hexagonal Ni2FeTi in No. 194 by r²SCAN -> crystal density 7.79 g/cm^3, cohesive energy per atom 4.93 eV atom⁻¹, N(EF) 0.651 per eV per atom
hexagonal Ag3Mn3SbAs2 in No. 189 by r²SCAN -> crystal density 7.42 g/cm^3, cohesive energy per atom 3.02 eV atom⁻¹, N(EF) 0.208 per eV per atom